First-principles data

gaseous Mo(Me-amd)3, Me-amd: N,N'-dimethylacetamidinato
functional: ωB97M(2)//PBE0-D3(BJ)
energy of the doublet relative to the quartet: 33.8 kJ/mol